DFT results

Compound, Symmetry, Case, Method, Result
LaCu2Bi2S2O4, C2/m, "Cl substituting for S, 1 in 8", r2SCAN+D3(BJ), average DOS within approximately ±0.4 eV of the Fermi level 0.275 states/eV per atom
MgHg2Zn2Te5, I-4m2, "(100) surface, 8.9 Å film", PBEsol+D3, ionization energy 5.17 eV